VO2, (100) film, about 9 Å thick; DFT-PBE; work function 5.74 eV